Simulation summary

Crystal, Case, Theory, Remark, Segregation energy from the same sort of site in bulk Al3Sc (negative if bound) (most stable site) [eV]
P substituting for Al at the Σ3 (112)[1-10] symmetric tilt grain boundary in L12 Al3Sc, GB solute coverage = 0.61 atoms nm⁻², r2SCAN meta-GGA, not checked against measurements, -1.22